zinc-blende GaAs (F-43m), interstitial Ir, charge -1, atom: As with 3 Ga at 2.43 Å, 2.2 Å from the defect by HSE06 ΔSCF on r2SCAN geometries (remark: such values missed their lab check; one k-point can split like atoms by about 0.3 eV) => core-level As 3d binding-energy shift (relative to the perfect crystal) -0.78 eV